Computed values

CsSrAs [Pnma]
functional: r2SCAN+rVV10
heat of formation: -1.01 eV/atom